Calculated properties

crystal & system & functional & remark & O 1s core-level shift (CLS) from the mean O binding energy in the pristine film [eV] \\
\hline
underdense amorphous InGaZnO$_4$ of density 4.75 g/cm³ & O atom (neighbours Ga at 1.82 Å (which has 4 O), Zn at 1.94 Å (4 O), In at 2.04 Å (4 O)), defect-free quenched configuration #2 & r²SCAN ΔSCF & not checked against measurements; a learned potential made the glass & -0.13 \\